{"formula": "hydrogen-terminated silicon (111) with one Si-H bond per top-layer atom", "case": "etch step (*Si)3SiH + I(g) → (*Si)3Si• + HI(g) (I• taking H), supercell cross-section 1.15 nm²", "xc": "transition-state theory on RPBE//r2SCAN+rVV10", "remark": "r2SCAN+rVV10 missed its lab check on barriers; semilocal DFT tends to lower or remove radicals' barriers; the products lie above the transition state; the saddle may be that of another motion", "log10 of the rate constant in s⁻¹ for reaction from the adsorbed state at 25 °C": 7.6, "log10 of the rate constant in s⁻¹ for reaction from the adsorbed state at 250 °C": 10.5, "log10 of the rate constant in s⁻¹ for reaction from the adsorbed state at 600 °C": 12.0}
{"formula": "α-cristobalite SiO2(101) with single silanols (one OH per surface Si) at 4.9 per nm²", "case": "reaction O-SiH2I* + H2O + H2O → O-SiH2(OH)* + HI + H2O (co-reactant's ligand exchange; following O-H* + SiH2I2 → O-SiH2I* + HI; the grafted Si is bonded to one O of the surface), periodic surface cell, 1.63 nm²", "xc": "transition-state theory on rev-vdW-DF2//r2SCAN+rVV10", "remark": "r2SCAN+rVV10 missed its lab check on barriers; a higher saddle may lie on the way; the products lie above the transition state", "log k (base 10, s⁻¹) relative to an intermediate as the starting state, T = 100 °C": 6.8, "log k (base 10, s⁻¹) relative to an intermediate as the starting state, T = 200 °C": 8.3, "log k (base 10, s⁻¹) relative to an intermediate as the starting state, T = 300 °C": 9.3, "log k (base 10, s⁻¹) relative to an intermediate as the starting state, T = 400 °C": 10.1}